* Pb2BaTe2Se (space group Immm), constrained to the SrPb2Te2Se lattice: DFT-r2SCAN average nearest-neighbor distance 3.173 Å, mean distance between the barium site and the 6 closest atoms 3.337 Å
* BiAu5 (space group P2/m): DFT-PBEsol (remark: doubtful) average nearest-neighbor distance 2.870 Å